* NiPtCo6 [P4/nmm, tetragonal]: DFT-r2SCAN net moment 1.56 μB/atom